Simulation summary

- Si_C substitutional defect near the SiO₂-on-4H-SiC polar-face interfaces (model 3), 0.5 Å into the 4H-SiC from interface 2, the C face, (000-1), of 4H-SiC against SiO2, at a site bonded to 4 Si, Fermi level at the VBM of 4H-SiC, against Si and graphite: r²SCAN (remark: one site in one model; includes a wider rearrangement of the stack; not converged with the cell's size; not checked against measurements) defect formation energy in charge state +1 2.89 eV, defect formation energy in charge state 0 3.22 eV
- nitrogen substituting for oxygen near the interface of amorphous Al₂O₃ on amorphous InGa₃Zn₂O₈, 1.1 Å into the amorphous InGa3Zn2O8 from interface 1, at a site bonded to 2 Ga + 1 In, Fermi level at the VBM of amorphous InGa3Zn2O8, against N2 molecules and O2 molecules: HSE (remark: one site in one model; not checked against measurements) defect formation energy in charge state 0 4.40 eV, defect formation energy in charge state -1 6.01 eV
- In on Al's site near the interface of Al2O3 on As-terminated In0.5Ga0.5As(001), 5.1 Å into the amorphous Al2O3 from interface 1, the upper As-terminated (001) face of In0.5Ga0.5As against Al2O3, at a site bonded to 5 O, Fermi level at the VBM of In0.5Ga0.5As, against tetragonal In and fcc Al: HISS (remark: one site in one model; not converged with the cell's size; a hybrid's energy for a metal is a doubtful reference; not checked against measurements) defect formation energy in charge state 0 4.31 eV
- SiI2CH3 adsorbed on Si/Ti-terminated Ti5Si3(0001): optB88-vdW//rev-vdW-DF2 (remark: the same calculation in rev-vdW-DF2 missed its lab check; the program warned about an electronic state) reaction energy of formation from gaseous CH₄, SiH₄, HI and H₂ -4.15 eV
- atomic Si adsorbed on Si-terminated Mo3Si(110) precovered with 8.9 C per nm², slab area 1.35 × 10⁻¹⁴ cm² per cell: r²SCAN+rVV10//rev-vdW-DF2 (remark: the same calculation in rev-vdW-DF2 missed its lab check on clean surfaces; the surface itself rearranges; the layer rearranges into a higher form than its reference, and a lower one may exist; an adsorbed atom has sunk below the surface; an adsorbed state may be short-lived; may include a further rebuilding of the surface) E_form using SiH₄ gas and H₂ gas as references 0.34 eV, change in adsorption energy relative to the clean surface (positive = weaker binding) 0.86 eV
- amorphous indium gallium zinc oxide (In:Ga:Zn = 3:1:1 in atomic ratio) with interstitial fluorine, site where it relaxes to a fluoride ion in the -1 charge state, d(F–In) = 2.24, 2.35, 2.47 Å, E_F = E_C, μ_F = ½E(F₂): HSE (remark: a learned potential made the glass; not checked against measurements; one site in one model) formation energy in charge state -1 -3.02 eV
- oxygen vacancy (V_O) in the vicinity of the GeO₂/Ge(110) interface, 0.3 Å into a-GeO₂ from interface 1, 2 Ge neighbors, E_F = E_VBM(Ge), O₂ molecule reference: HSE (remark: one site in one model; not checked against measurements) defect formation energy in charge state 0 2.37 eV
- O adatom on Rh(211) precovered with 2.8 CH₂CHCH₂ per nm², slab area 1.07 × 10⁻¹⁴ cm² per cell: optB88-vdW//rev-vdW-DF2 (remark: the same calculation in rev-vdW-DF2 missed its lab check on clean surfaces; the layer rearranges into a higher form than its reference, and a lower one may exist) E_form using H₂O gas and H₂ gas as references 0.33 eV, change in adsorption energy relative to the clean surface (positive = weaker binding) 0.30 eV